DFT results

B20 nickel monosilicide(001) slab, 8.9 Å film | r2SCAN+rVV10 (remark: doubtful: it includes the strain energy of another functional's geometry) | surface energy per unit area: 1.18 J/m²